| compound | symmetry | system | method | remark | result |
|---|---|---|---|---|---|
| double perovskite La₂O₆PtZn | - | N_O center, 4e site (0.26, 0.7, 0.05) | r2SCAN with HSE06 band edges | - | no. of unpaired electrons for defect charge +1 2; no. of unpaired electrons for defect charge 0 1; no. of unpaired electrons for defect charge -1 0.00 |
| chalcopyrite copper gallium telluride | I-42d | V_Te center | r2SCAN+rVV10 with HSE06 band edges | further charges may be stable | no. of unpaired electrons for defect charge +2 0.00; no. of unpaired electrons for defect charge 0 0.00; no. of unpaired electrons for defect charge -1 1; no. of unpaired electrons for defect charge -2 0.00 |
| yttrium gallium garnet (Y₃Ga₅O₁₂) | - | Zr_Y center | r2SCAN with HSE06 band edges | further charges may be stable | no. of unpaired electrons for defect charge +1 0.00; no. of unpaired electrons for defect charge 0 1 |
| Bi12GeO20 | I23 | interstitial Bi | r2SCAN with HSE06 band edges | further charges may be stable | no. of unpaired electrons for defect charge +3 0.00; no. of unpaired electrons for defect charge +2 1; no. of unpaired electrons for defect charge +1 0.00 |
| HfSiO4 | I41/amd | Mo on Si's site | r2SCAN with HSE06 band edges | - | no. of unpaired electrons for defect charge +2 0.00; no. of unpaired electrons for defect charge +1 1; no. of unpaired electrons for defect charge 0 2; no. of unpaired electrons for defect charge -1 3; no. of unpaired electrons for defect charge -3 1; no. of unpaired electrons for defect charge -4 2 |
| MgGeN₂ (magnesium germanium nitride) | Cm | Ge_Mg center, 2a position with (x, y, z) = (0, 0, 0) | r2SCAN with HSE06 band edges | further charges may be stable | no. of unpaired electrons for defect charge +2 0.00; no. of unpaired electrons for defect charge +1 1 |
| BaMgTe2 | Pnma | K on Ba's site | r2SCAN+rVV10 with HSE06 band edges | further charges may be stable | no. of unpaired electrons for defect charge 0 1; no. of unpaired electrons for defect charge -1 0.00 |
| ordered Ba₁.₅Ca₀.₅Si | Ibam | B_Si center | r2SCAN with HSE06 band edges | further charges may be stable | no. of unpaired electrons for defect charge +2 1; no. of unpaired electrons for defect charge 0 1 |